Calculated properties

The (10-10) face of Au2Cu3In in P-62m (d_slab = 12.7 Å) was studied in DFT-HSE06, where its calculated bandgap energy equals 0.00 eV.
Mg2Pb3Se3Te2 in Imm2 was studied in r2SCAN0, where its calculated bandgap energy equals 2.10 eV.
In the lab, bulk Ca2Pb (PbCl2 type, Pnma) shows a band gap of 0.46 eV. Within DFT-PBEsol, the (100) face of Ca2Pb in Pnma (d_slab = 7.4 Å) is found to have a calculated bandgap energy of 0.20 eV.
Within DFT-HSE06, the (100) face of TaCo2B4 in Immm (d_slab = 7.6 Å) is found to have a calculated bandgap energy of 0.00 eV.
The (100) surface of K2CuVSe4 in Fddd (5.5 Å film) was studied in DFT-HSE06, where its calculated bandgap energy equals 1.05 eV.
A nanosheet of ordered SnTe0.25S1.75 in P3m1 (N = 2 layers) was studied in HSE06+D3, where its calculated bandgap energy equals 1.33 eV.
Within TASK, a (10-10)-oriented film of SrLaIn (≈10-Å-thick layer) is found to have a calculated bandgap energy of 0.00 eV.
The (100) face of MgBiS2Br in C2/m (d_slab = 18.9 Å) was studied in DFT-PBEsol, where its calculated bandgap energy equals 1.28 eV.
Within HSE03, the (11-20) face of IrCo2Ni in P-6m2 (d_slab = 5.2 Å) is found to have a calculated bandgap energy of 0.00 eV.
Within LAK, the (100) face of In2SnMoO8 in Cmmm (d_slab = 10.0 Å) is found to have a calculated bandgap energy of 0.00 eV.
The (11-20) face of Ti3NbC2N2 in R3m (d_slab = 7.6 Å) was studied in DFT-HSE06, where its calculated bandgap energy equals 0.00 eV.
Experimentally, bulk Fe2B (I4/mcm) has a band gap of 0 eV (a metal, no gap). Within DFT-HSE06, the (100) surface of Fe2B in I4/mcm (5.0 Å film) is found to have a calculated bandgap energy of 0.00 eV.
The (10-10) surface of AuAg5 in P-62m (17.1 Å film) was studied in DFT-r2SCAN, where its calculated bandgap energy equals 0.00 eV.
Ti2Ge in P4/nmm was studied in DFT-HSE06, where its calculated bandgap energy equals 0.00 eV.
The (100) surface of VWRu in P4/nmm (4.5 Å film) was studied in LDA+SOC, where its calculated bandgap energy equals 0.00 eV.
Within r2SCAN+D3(BJ)-ATM+SOC, the (10-10) face of La2PtAs2 in P63/mmc (d_slab = 11.3 Å) is found to have a calculated bandgap energy of 0.00 eV.
A nanosheet of TaSn3SSe7 in Pm (N = 2 layers) was studied in DFT-r2SCAN, where its calculated bandgap energy equals 0.00 eV.
Within DFT-HSE06, the (100) face of YbNi2P2 in I4/mmm (d_slab = 11.5 Å) is found to have a calculated bandgap energy of 0.00 eV.
SrSn2O3 in Cmcm was studied in HSEsol, where its calculated bandgap energy equals 0.94 eV.
NaAlSe2 in C2/c was studied in DFT-HSE06, where its calculated bandgap energy equals 3.61 eV.
PdZn5 in P-62m was studied in DFT-r2SCAN, where its calculated bandgap energy equals 0.00 eV.
The (010) face of Au3In4Sb2 in Immm (d_slab = 9.4 Å) was studied in HISS, where its calculated bandgap energy equals 0.00 eV.
Within HSE12s, the (101) surface of Ta5Cu4Ge4 in I4/m (10.3 Å film) is found to have a calculated bandgap energy of 0.00 eV.
The (100) face of HfWSi in Pnma (d_slab = 13.8 Å) was studied in DFT-r2SCAN, where its calculated bandgap energy equals 0.00 eV.